{"compound": "freestanding (001)-oriented Hf0.5Zr0.5O2 thin film 8 cation layers thick, cut from the ferroelectric orthorhombic Pca2_1 phase", "system": "polar axis c, Hf and Zr in alternate planes, bare, faces named by its polarization as cut", "method": "one-shot HSE06 on r2SCAN+rVV10 orbitals and geometries", "remark": "not checked against measurements", "total energy of the corresponding bulk phase relative to the bulk m-phase (P21/c) [meV per cation]": 66.7}
{"compound": "t-ZrO2 (100) slab in vacuum (P42/nmc, 8 cation layers)", "system": "indexed on a 3.6 × 3.6 × 5.2 Å cell, in-plane lattice relaxed, with areas as cut, bare", "method": "HSE06 on r2SCAN+rVV10 geometries", "remark": "not checked against measurements", "total energy of the corresponding bulk phase relative to the bulk m-phase (P21/c) [meV per cation]": 95.3}
{"compound": "slab model of the cubic HfO2 (110) surface (Fm-3m, free-standing, 12 cation layers)", "system": "bare, held to its symmetry", "method": "one-shot HSE06 on r2SCAN+rVV10 orbitals and geometries", "remark": "not checked against measurements", "total energy of the corresponding bulk phase relative to the bulk m-phase (P21/c) [meV per cation]": 238.1}